Calculated properties

amorphous HfO2 surface with an OH density of 6.7 nm⁻², reaction Hf(NMe2)4 → HfC8H24N4(H)* (in which the surface's O-H bond parts, with what it took from the surface in brackets; Hf(NMe2)4 = tetrakis(dimethylamido)hafnium) at a full inhibitor layer of dichlorodimethylsilane (bound by SiMe2Cl2 + H* → SiC2H6Cl* + HCl; 3.3 per nm²), 1.19 nm² surface unit cell; optB88-vdW//r²SCAN+rVV10 (remark: not checked against measurements; one patch of a glass that a learned potential made); transition-state energy referenced to the reactants at infinite separation -0.15 eV; activation barrier from the adsorbed state 0.84 eV; energy of the adsorbed products relative to the separated reactants -0.72 eV
(101)-oriented α-cristobalite SiO2 capped with 4.9 OCH3 per nm² of surface, RuO4 adsorbed, 1.63 nm² slab cell, gas phase at 10 Pa; transition-state theory on rev-vdW-DF2//r²SCAN+rVV10 (remark: not checked against measurements); log10 θ_mol,eq (fractional, non-reactive) at 250 °C -8.9
clean TiN(100), (1,3-cyclohexadiene)(p-cymene)ruthenium adsorbed on a full inhibitor layer of butanethiol (bound by BuSH → C4H9S* + ½ H2; 5.6 per nm²), 1.78 nm² slab cell, gas phase at 10 Pa; transition-state theory on rev-vdW-DF2//r²SCAN+rVV10 (remark: not checked against measurements; its electronic state is in doubt; the reference layer relaxed to a lower form; with estimated vibrations); log10 θ_mol,eq (fractional, non-reactive) at 250 °C -11.2
pristine Ru(10-10), reaction [C5H14NSi]* + Hf(NMe2)4 → NMe2* + [C5H14NSi]Hf(NMe2)3* (Hf(NMe2)4 = tetrakis(dimethylamido)hafnium) at a full inhibitor layer of (dimethylamino)trimethylsilane (bound by SiMe3(NMe2) → SiC5H14N* + ½ H2; 2.2 per nm²), 0.92 nm² slab cell, gas phase at 10 Pa; transition-state theory on r²SCAN+rVV10 (remark: not checked against measurements; a structure isn't fully relaxed; crowded by its periodic images; from a constrained structure, not a true saddle; its electronic state is in doubt; r2SCAN+rVV10's magnetism here may be an artefact; with estimated vibrations); log10(A / s⁻¹) for the reaction from the adsorbed state at 250 °C 8.4; log10 k_fwd (k_fwd in s⁻¹, adsorbed reactant) at 250 °C -24.9
pristine W(110), reaction HfCp(NMe2)3 → Hf(C5H5)(NMe2)2* + NMe2* (HfCp(NMe2)3 = (cyclopentadienyl)tris(dimethylamido)hafnium) at a full inhibitor layer of (dimethylamino)dimethyl(octyl)silane (bound by SiMe2(nOct)(NMe2) → SiC11H26N* + CH3*; 1.3 per nm²), 1.48 nm² surface unit cell; r²SCAN+rVV10 (remark: an unconfirmed saddle; the inhibitors move aside, over an unknown barrier); interatomic distance between the reacting hafnium and nitrogen atoms at the transition state 3.12 Å; interatomic distance between the reacting hafnium and tungsten atoms at the transition state 5.03 Å; interatomic distance between the reacting nitrogen and tungsten atoms at the transition state 2.10 Å
pristine Cu(111), reaction Ru(tmm)(CO)3 → Ru(tmm)(CO)2* + CO* (Ru(tmm)(CO)3 = tricarbonyl(trimethylenemethane)ruthenium) at a full inhibitor layer of trichloro(propyl)silane (bound by Si(nPr)Cl3 → SiC3H7Cl2* + Cl*; 2.0 per nm²), less one molecule per cell,, 1.48 nm² surface unit cell; rev-vdW-DF2//r²SCAN+rVV10 (remark: not checked against measurements; a higher saddle may lie on the way; the inhibitors move aside, over an unknown barrier); inhibitor-induced shift in transition-state energy (inhibited minus uninhibited surface, each at its best site) -0.09 eV